Crystal  Space group  Functional  Formation energy [eV/atom]
Y3NbRu4  P4/mmm  DFT-PBEsol  -0.3
Hf3PtS8  P2/m  rVV10  -1.4